DFT results

Ti2GeN (P63/mmc), Bi_Ti center, 25% Bi-doped by HSEsol → average DOS within approximately ±0.4 eV of the Fermi level 0.362 states/eV per atom
LaY5As6 (lanthanum yttrium arsenide) (C2/m) by optB88-vdW → average DOS within approximately ±0.4 eV of the Fermi level 0.119 states/eV per atom
intermetallic Nb2Ni9Cu (P4/mmm), vanadium-on-Nb substitution, 1/8 substitution by PBEsol → average DOS within approximately ±0.4 eV of the Fermi level 0.722 states/eV per atom
YPt2Zn (P4/mmm), neutral Y vacancy, 32-atom cell by MS1 → average DOS within approximately ±0.4 eV of the Fermi level 0.304 states/eV per atom
intermetallic Ca2Pt4Zn3Ga (P-4m2), neutral Ca_i center, 30 atoms/cell by HSE06 → average DOS within approximately ±0.4 eV of the Fermi level 0.275 states/eV per atom
La2Pd2PAsO2 (P4mm) by PBEsol → average DOS within approximately ±0.4 eV of the Fermi level 0.404 states/eV per atom
B2 IrAl (Pm-3m), Au_Al center, 1/16 substitution by HSE06 → average DOS within approximately ±0.4 eV of the Fermi level 0.101 states/eV per atom
TiIr3 (P63/mmc) by HSE12s → average DOS within approximately ±0.4 eV of the Fermi level 0.518 states/eV per atom